Simulation summary

BiSb5Te6 (space group P3m1, #156)
functional: PBE+D3(BJ)
formation energy from the elements: -0.13 eV per atom

Al3NPAs (space group P3m1, #156), +1.2% axial strain in the [0001] direction
functional: DFT (LDA)
cell volume per atom: 17.3 A^3/atom